When breaking of the H–I bond of surface-bound HI, giving H* and I*, on Mo(110) predosed to 6.2 I per nm² (A = 1.12 nm²) is calculated with harmonic transition-state theory on RPBE//rev-vdW-DF2 (remark: any barrier to entering the layer is left out), the log10(s<sub>r</sub>) at 300 °C, with s<sub>r</sub> the reactive sticking coefficient without blocking by the layer is -8.6.